| formula | symmetry | system | functional | result |
|---|---|---|---|---|
| (100) LiGaSSe surface | #31 | 9.7 Å film | DFT (PBE) | computed bandgap 2.09 eV |
| Au | - | (001) film, about 12 Å thick, with In for the outermost Au | DFT (PBE) | density of states within about 0.2 eV of the Fermi energy 0.447 states/eV per atom |
| (11-20) BeZn3S3Se surface | #160 | 3.8 Å film | PET-MAD-S 1.6 (machine-learned potential) | E_surf 0.36 J m⁻² |
| Ga2AlAs3 | I-4m2 | Zn substituting for Ga, 1 in 10 | SevenNet-l3i5 (machine-learned potential) | substitution energy 0.23 eV |